Simulation summary

Li2LaRh (Fm-3m) | r2SCANh | calculated band gap: 0.00 eV